Computed values

Mg3Zn2Se2Te3 (No. 44) by TASK (remark: doubtful) → harmonic average of the effective mass of holes over crystal directions 0.540 m_e
Mg2Zn3Se3Te2 (No. 8) by TASK (remark: doubtful) → harmonic average of the effective mass of holes over crystal directions 0.444 m_e
YCuOS (R-3m) by r²SCAN → harmonic average of the effective mass of holes over crystal directions 0.855 m_e
Li3Ta2BiO9 (No. 164) by GGA-PBEsol → harmonic average of the effective mass of holes over crystal directions 1.669 m_e
Ir2SbAsSe2 (No. 4) by WC → harmonic average of the effective mass of holes over crystal directions 0.438 m_e
Cu2CdSiO4 (No. 12) by DFT-LDA (remark: doubtful) → harmonic average of the effective mass of holes over crystal directions 1.819 m_e
In2GaAlO6 (No. 187) by PBEsol+D3(BJ) → harmonic average of the effective mass of holes over crystal directions 1.732 m_e
K4Ca2Cd2Bi3Sb (Fmm2) by DFT-LDA (remark: doubtful) → harmonic average of the effective mass of holes over crystal directions 0.181 m_e
gallium(III) arsenate (GaAsO4) (No. 82) by DFT-LDA → harmonic average of the effective mass of holes over crystal directions 3.278 m_e
Al2SiSe (No. 122) by r²SCAN → harmonic average of the effective mass of holes over crystal directions 0.565 m_e, polycrystalline shear modulus in the Voigt-Reuss-Hill approximation 36.26 GPa, Young's modulus (Voigt–Reuss–Hill average) 91.92 GPa, C11 97.05 GPa, C12 51.85 GPa
CsScO2 (No. 194) by DFT-LDA → harmonic average of the effective mass of holes over crystal directions 0.959 m_e, polycrystalline shear modulus in the Voigt-Reuss-Hill approximation 59.68 GPa, Young's modulus (Voigt–Reuss–Hill average) 152.5 GPa, C11 241.3 GPa, C12 76.75 GPa
ScAgSe2 (No. 113) by GGA-PBEsol → harmonic average of the effective mass of holes over crystal directions 0.403 m_e, polycrystalline shear modulus in the Voigt-Reuss-Hill approximation 31.33 GPa, Young's modulus (Voigt–Reuss–Hill average) 81.47 GPa, C11 103.5 GPa, C12 45.84 GPa